{"compound": "initially clean Al(111) after adsorption of 10.9 S atoms per nm²", "system": "0.83 nm² cell", "method": "r²SCAN+rVV10", "remark": "a rebuilt layer, which a real surface needn't reach", "mean Bader charge of surface Al bonded to 1 added S, after modification [e]": 0.63, "average initial length of the Al–Al back bonds left unbroken by the modification, for surface Al atoms that bond to 1 added S [Å]": 2.830, "mean Al–Al back-bond length after modification, intact back bonds of surface Al bonded to 1 added S [Å]": 2.893}